Task: estimate the DFT (r2SCAN) result for an extra nickel atom in porous organosilicate glass (SiCOH) with a 2:3 methyl-to-Si ratio (charge state q = +2, lowest-energy site per supercell, averaged over supercells) (remark: this method missed its lab check; the glass is a bond-switching model).
Answer: separation of the nickel atom from its closest neighbor 2.01 Å